Computed values

A Ga atom (bonded to 4 O; to 5 O without the defect; 2.57 Å from the defect) at an O vacancy (charge 0; the missing O was bonded to 2 Ga and 2 Zn; nearest metals Ga at 1.2 Å, Zn at 1.8 Å, Zn at 1.9 Å, Ga at 2.6 Å and Ga at 2.9 Å) in underdense amorphous InGaZnO4 of density 5.53 g/cm³ was studied in r²SCAN (remark: not checked against measurements; a learned potential made the glass; with the core hole its sign may differ), where its initial-state Ga 1s binding-energy shift (relative to its element's mean in the defect-free film) equals 0.23 eV and its initial-state Ga 1s binding-energy shift (relative to the same atom without the defect) equals 0.24 eV.